Calculated properties

formula, symmetry, system, theory, remark, result
rhombohedral Y3VO6, No. 148, -, r²SCAN+U, -, "phonon mean free path at 50% cumulative lattice thermal conductivity at 300 K (BTE, r2SCAN+U) 24.3 nm; r2SCAN+U BTE 4ph share of heat-carrying phonon scattering at T = 300 K 2.6 %"
tetragonal Be5PtTe6, No. 131, -, r²SCAN, -, thermal-conductivity-weighted median phonon mean free path at 300 K from r2SCAN BTE calculations 97.4 nm; mean κ_lat at 300 K with no phonon–isotope scattering (r2SCAN phonon BTE) 36.29 W/m-K; four-phonon scattering fraction for heat-carrying modes at 300 K from the Boltzmann transport equation with r2SCAN 8.2 %
tetragonal LiTi4N5, No. 87, spin-orbit: if heavy, r²SCAN with the coupling to phonons, -, "Sommerfeld coefficient γ (r2SCAN, SOC-corrected where applicable) 9.83 mJ/(mol K²)"
hexagonal iridium monoboride, No. 187, -, "r²SCAN, for the best-conducting or the mean polarisation", above a zero of ε1 at 3.98 eV that is too damped to count, first plasmon energy Ep (best-conducting or mean polarisation) 13.04 eV
ScAlTeO6, P312, -, HSE, -, E_form -2.38 eV atom⁻¹
orthorhombic Zn3Si2As6H4, No. 43, -, r²SCANh, -, calculated minimum direct energy gap 2.31 eV; mass per unit volume 4.24 g cm⁻³
hexagonal CoAl3(0001) surface, No. 194, spin polarization neglected, r²SCAN, -, workfunction 3.65 eV
hexagonal Sc2B2S(11-23) surface, No. 187, -, r²SCAN, -, E_surf 1.67 J m⁻²